{"compound": "hexagonal zinc metatitanate", "method": "strained cells' levels (r2SCAN, without spin-orbit coupling)", "deformation potential Ξ of the conduction band [eV]": 1.3}
{"compound": "Ag₂HgGeTe₃S", "space_group": "Cm, no. 8", "method": "strained cells' levels (r2SCAN, without spin-orbit coupling)", "deformation potential Ξ of the conduction band [eV]": 4.3}
{"compound": "Bi₃InSe₆", "space_group": "R3m, no. 160", "method": "strained cells' levels (r2SCAN, without spin-orbit coupling)", "deformation potential Ξ of the conduction band [eV]": 2.9}
{"compound": "LaGaTe₂", "space_group": "R-3m, no. 166", "system": "temperature: 900, bands: hse06, carriers: electrons, doping: 19", "method": "strained cells' levels (r2SCAN, without spin-orbit coupling)", "deformation potential Ξ of the conduction band [eV]": 3.0}
{"compound": "CdZnSeS", "space_group": "R3m", "method": "strained cells' levels (r2SCAN, without spin-orbit coupling)", "deformation potential Ξ of the conduction band [eV]": 4.5}
{"compound": "Li3P", "space_group": "P63/mmc", "method": "strained cells' levels (r2SCAN, without spin-orbit coupling)", "deformation potential Ξ of the conduction band [eV]": 3.6}
{"compound": "BeSiAsP", "space_group": "Cc, no. 9", "method": "strained cells' levels (r2SCAN, without spin-orbit coupling)", "deformation potential Ξ of the conduction band [eV]": 2.7}
{"compound": "ordered MgSe₀.₂S₀.₈", "space_group": "I4/mmm, no. 139", "method": "strained cells' levels (r2SCAN, without spin-orbit coupling)", "deformation potential Ξ of the conduction band [eV]": 1.7}
{"compound": "Cd2SeS", "space_group": "I-42d", "system": "temperature: 300, bands: hse06, carriers: electrons, doping: 19", "method": "strained cells' levels (r2SCAN, without spin-orbit coupling)", "deformation potential Ξ of the conduction band [eV]": 4.1}
{"compound": "Ag₂MgGeS₄", "space_group": "I-4, no. 82", "method": "strained cells' levels (r2SCAN, without spin-orbit coupling)", "deformation potential Ξ of the conduction band [eV]": 4.5}
{"compound": "SrCu₂GeS₄", "space_group": "I-42m, no. 121", "method": "strained cells' levels (r2SCAN, without spin-orbit coupling)", "deformation potential Ξ of the conduction band [eV]": 0.8}
{"compound": "Al₂TeSe₄", "space_group": "I4/m, no. 87", "method": "strained cells' levels (r2SCAN, without spin-orbit coupling)", "deformation potential Ξ of the conduction band [eV]": 3.0}
{"compound": "BaIn2Sb4", "space_group": "Pnma", "method": "strained cells' levels (r2SCAN, without spin-orbit coupling)", "deformation potential Ξ of the conduction band [eV]": 2.4}
{"compound": "chalcopyrite copper aluminum disulfide", "method": "strained cells' levels (r2SCAN, without spin-orbit coupling)", "deformation potential Ξ of the conduction band [eV]": 3.6}
{"compound": "Rb₂Te₃", "space_group": "Pnma, no. 62", "method": "strained cells' levels (r2SCAN, without spin-orbit coupling)", "deformation potential Ξ of the conduction band [eV]": 1.4}
{"compound": "Cu2MgGeTe4", "space_group": "I-42m", "method": "strained cells' levels (r2SCAN, without spin-orbit coupling)", "deformation potential Ξ of the conduction band [eV]": 3.5}
{"compound": "tetragonal silicon disulfide", "method": "strained cells' levels (r2SCAN, without spin-orbit coupling)", "deformation potential Ξ of the conduction band [eV]": 2.7}
{"compound": "NbCoSn", "space_group": "F-43m", "method": "strained cells' levels (r2SCAN, without spin-orbit coupling)", "deformation potential Ξ of the conduction band [eV]": 0.3}
{"compound": "SrIn₂As₂", "space_group": "P2/m, no. 10", "method": "strained cells' levels (r2SCAN, without spin-orbit coupling)", "deformation potential Ξ of the conduction band [eV]": 3.0}
{"compound": "Al2BiAs", "space_group": "I-42d", "method": "strained cells' levels (r2SCAN, without spin-orbit coupling)", "deformation potential Ξ of the conduction band [eV]": 1.8}
{"compound": "BaCu₂Te₂", "space_group": "Pnma, no. 62", "method": "strained cells' levels (r2SCAN, without spin-orbit coupling)", "deformation potential Ξ of the conduction band [eV]": 1.3}
{"compound": "beryllium telluride", "space_group": "F-43m, no. 216", "method": "strained cells' levels (r2SCAN, without spin-orbit coupling)", "deformation potential Ξ of the conduction band [eV]": 2.8}
{"compound": "Cd₃O₂S", "space_group": "Cc, no. 9", "method": "strained cells' levels (r2SCAN, without spin-orbit coupling)", "deformation potential Ξ of the conduction band [eV]": 2.1}
{"compound": "MgHg₂S₃", "space_group": "Imm2, no. 44", "system": "temperature: 600, bands: hse06, carriers: electrons, doping: 19", "method": "strained cells' levels (r2SCAN, without spin-orbit coupling)", "deformation potential Ξ of the conduction band [eV]": 3.6}
{"compound": "K₂ZnO₂", "space_group": "Ibam, no. 72", "method": "strained cells' levels (r2SCAN, without spin-orbit coupling)", "deformation potential Ξ of the conduction band [eV]": 3.3}
{"compound": "MgBeTe2", "space_group": "I-42d", "method": "strained cells' levels (r2SCAN, without spin-orbit coupling)", "deformation potential Ξ of the conduction band [eV]": 2.2}
{"compound": "Ga₄GeSb₂Te", "space_group": "I-42m, no. 121", "method": "strained cells' levels (r2SCAN, without spin-orbit coupling)", "deformation potential Ξ of the conduction band [eV]": 5.4}
{"compound": "ordered CuGa₀.₅Al₀.₅Se₂", "space_group": "I-4, no. 82", "method": "strained cells' levels (r2SCAN, without spin-orbit coupling)", "deformation potential Ξ of the conduction band [eV]": 6.2}
{"compound": "Ta2Te9", "space_group": "P-1", "method": "strained cells' levels (r2SCAN, without spin-orbit coupling)", "deformation potential Ξ of the conduction band [eV]": 1.3}
{"compound": "LaCoN₃", "space_group": "C2/m, no. 12", "method": "strained cells' levels (r2SCAN, without spin-orbit coupling)", "deformation potential Ξ of the conduction band [eV]": 1.2}
{"compound": "chalcopyrite copper gallium sulfide", "method": "strained cells' levels (r2SCAN, without spin-orbit coupling)", "deformation potential Ξ of the conduction band [eV]": 7.3}
{"compound": "stannite-type CuZn₂GaS₄", "method": "strained cells' levels (r2SCAN, without spin-orbit coupling)", "deformation potential Ξ of the conduction band [eV]": 6.9}